Calculations on CuNb<sub>2</sub>Ru (space group Fm-3m) with PET-OMat-S (machine-learned potential) yield an average volume per atom of 15.8 Å3/atom.

With r2SCAN, we obtain for ordered Mg<sub>0.75</sub>Cd<sub>0.25</sub>O (space group P3m1) a formation energy of -2.44 eV per atom.

Calculations on ordered Zr<sub>0.5</sub>Ti<sub>0.5</sub>S<sub>3</sub> (space group Pm) with SCAN+rVV10 yield an average volume per atom of 19.8 Å3/atom.

With r2SCAN, we obtain for MoRhV<sub>2</sub> (space group Fm-3m) (remark: without LO-TO splitting) a highest optical phonon frequency at Γ of 236 cm-1.

Calculations on ordered AlAs<sub>0.5</sub>P<sub>0.5</sub> (space group C222) with revTPSS yield a formation energy of -0.52 eV per atom.

Calculations on In<sub>2</sub>Mg<sub>6</sub>N (space group Fm-3m) with SG4 yield a formation energy of -0.26 eV per atom.

Calculations on CdPbS<sub>2</sub> (space group R3m) with HSE06 yield a computed E<sub>g</sub> (direct) of 2.064 eV.

With r2SCAN, we obtain for Ir<sub>3</sub>Nb (space group Pm-3m) (uniaxial [111] strain of +3%) a lowest optical phonon frequency at Γ (imaginary shown as negative) of 112.6 cm-1.

Calculations on GeLa<sub>3</sub>Si<sub>2</sub>Zn<sub>3</sub> (space group R32) with HSE06 yield a computed band gap of 0.00 eV.

Calculations on Be<sub>3</sub>Mg<sub>5</sub>S<sub>6</sub>Se<sub>2</sub> (space group P3m1) with HSE06 yield a computed band gap of 3.58 eV.

Calculations on Ba<sub>2</sub>In<sub>3</sub>Mg (space group Cm) ((001) plane strained biaxially by -0.75%) with PBEsol (remark: without LO-TO splitting) yield a highest optical phonon frequency at Γ of 220 cm-1.

Calculations on CaGeRhSi<sub>2</sub> (space group I4mm) with r2SCAN yield a calculated density of 5.077 g/cm^3, a mean distance to the closest neighbouring atom of 2.512 Å, a cell parameter a of 4.173 Å, a unit cell dimension c of 10.21 Å and a ⟨d<sub>NN</sub>⟩ (Ca site, 17-fold coordination) of 3.271 Å.